Simulation summary

- transition state for the gas-phase ligand-exchange reaction Al(C2H5)3 + SiCl(CH3)3 → Al(C2H5)2Cl + Si(CH2CH3)(CH3)3, S = 0 pathway: ωB97X-D3(BJ) bond-forming Si···C distance 2.58 Å, Mayer bond order of the incipient Si···C bond 0.34
- transition state for the gas-phase ligand-exchange reaction WH(CH3)5 + SiH4 → WH2(CH3)4 + SiH3CH3, S = 0 pathway: ωB97X-D3(BJ) bond-forming Si···C distance 1.99 Å, Mayer bond order of the incipient Si···C bond 0.84
- intermediate in the aqueous cleavage of the Si-C bond of Si(OH)3-CH3 (a cluster model of a low-k organosilicate) by F⁻, 6 further explicit waters, etchant at 1 mol/L, associative path; at this point: adduct: B3LYP-D4/C-PCM Si-C bond distance (bond to the leaving group) 1.880 Å, new-bond length d(Si–F) 1.845 Å, entering group–reaction centre–leaving group bond angle 88 °
- the transition state of the gas-phase protolysis SiCl(CH3)2(NH2) + NH3 → SiCl(CH3)(NH2)2 + CH4, singlet path: ωB97X-D3(BJ) length of the Si-C bond being cleaved 2.30 Å, Si-C Mayer bond order (breaking bond) 0.59, length of the H-N bond being cleaved 1.22 Å, H-N Mayer bond order (breaking bond) 0.50, bond-forming Si···N distance 1.85 Å, Mayer bond order of the incipient Si···N bond 0.78